Computed values

TaPbS$_2$ (P6$_3$/mmc) by PBE → a 3.372 Å, cell parameter along the c axis 18.00 Å, D$_{calc}$ 8.476 g/cc, average nearest-neighbor distance 2.603 Å, shortest S–X distance (X in the first shell) 2.486 Å, maximum first-shell bond length around sulfur 2.486 Å [expt.: a = 3.32 Å (hexagonal)]
MgTaNbO$_6$ (P$\bar{4}$2$_1$m), (001)-plane biaxial strain: -2.4% by PBEsol → lattice strain Δd/d$_0$ of the (001) planes 1.690 %
LaTiAl$_2$O$_6$ (R32) by r²SCAN → electronic density of states near the Fermi level (within about 0.2 eV) 0.284 states/eV per atom, spin polarisation in the vicinity of the Fermi level 100 %, max. atomic spin moment m$_s$ 0.952 Bohr magnetons
MoCo$_2$ (Fd$\bar{3}$m), at the lattice parameters of NbCo$_2$ by LDA → electronic density of states near the Fermi level (within about 0.2 eV) 1.835 states/eV per atom, spin polarisation in the vicinity of the Fermi level -12.44 %, max. atomic spin moment m$_s$ 0.396 Bohr magnetons
ordered Hf$_{0.75}$Ti$_{0.25}$O$_2$ (P$\bar{4}$3m) by PET-OMAD-S (machine-learned potential) → cell volume per atom 10.5 Å3/atom
LiMgP (P4/nmm) by PBEsol (remark: doubtful: it includes the strain energy of another functional's geometry) → heat of formation -0.63 eV atom⁻¹
NiCu9Al2 (P-3m1), at 2.5 GPa by PBEsol → a 4.027 Å, cell parameter along the c axis 9.849 Å, D$_{calc}$ 8.218 g/cc, average nearest-neighbor distance 2.438 Å, mean bond length between the Ni site and its 8 nearest neighbours 2.448 Å
4H-Ge (P63/mmc), -4.5% biaxial strain in the (0001) plane, other dimensions held by Tersoff (force field) → energy relative to the unstrained structure 62.27 meV atom⁻¹, average of the two in-plane principal stresses (tension taken as positive) -10.78 GPa
Pb$_2$BiTaO$_6$ (P4/mmm) by PBE → heat of formation -1.51 eV atom⁻¹
AgBiAsI (R3m) by r²SCAN+D4 → softest optical mode frequency at q = 0 (negative if unstable) 40.96 cm^-1
MgO (P4/mmm) by GW (G0W0 from PBEsol) → calculated bandgap 3.77 eV [expt.: MgO (rock-salt, Fm-3m): band gap = 7.8 eV (approximate)]
Hg$_3$Mg$_3$SeTe$_5$ (P3m1) by PET-OMat-S (machine-learned potential) → softest optical mode frequency at q = 0 (negative if unstable) 16.34 cm^-1
spinel Lu$_2$CdSe$_4$, +1.5% (110) biaxial strain, out-of-plane dimension fixed by PBEsol → electron effective mass m* 0.13 m_e
WMo$_2$S$_6$ (Cm), +3% (001) biaxial strain, out-of-plane dimension fixed by vdW-DF2 (remark: doubtful) → electron effective mass m* 0.59 m_e
Si$_3$CGe$_2$ (I$\bar{4}$m2) by r²SCAN+rVV10 → heat of formation 0.28 eV atom⁻¹
ordered Sn$_{0.5}$Si$_{0.25}$Ge$_{0.25}$O$_2$ (Pmmm) by rigid-ion Morse (force field) → transverse sound velocity v$_t$ of the polycrystalline aggregate 4.490 km/s, θ$_D$^el 681.5 K
ZrTiSiN (R3m) by WC → heat of formation -1.30 eV atom⁻¹
SnAl$_4$ (I4/mmm) by LDA → calculated bandgap 0.00 eV
AlB$_6$N$_4$As$_3$ (Cm) by PBEsol → electronic density of states near the Fermi level (within about 0.4 eV) 0.134 states/eV per atom
Mg$_4$VN$_4$ (P$\bar{4}$3m), (110)-plane biaxial strain: -2.4% by optB88-vdW → electronic density of states near the Fermi level (within about 0.2 eV) 0.311 states/eV per atom, spin polarisation in the vicinity of the Fermi level 99.85 %, max. atomic spin moment m$_s$ 0.969 Bohr magnetons
Pb2TiSnO6 (P4/mmm) by WC → harmonic mean of the directional hole effective masses 0.515 m_e
ordered Mg$_{0.5}$Cd$_{0.5}$Se (R3m), (10$\bar{1}$0)-plane biaxial strain: +0.5% by RPBE → cell volume per atom 29.6 Å3/atom
TiNb2CN2 (Imm2), +2.25% uniaxial strain along [001] by PBE → calculated bandgap 0.00 eV
RhPtCu$_6$ (P$\bar{6}$m2), (10$\bar{1}$0)-plane biaxial strain: +1% by SevenNet-l3i5 (machine-learned potential) → cell volume per atom 12.8 Å3/atom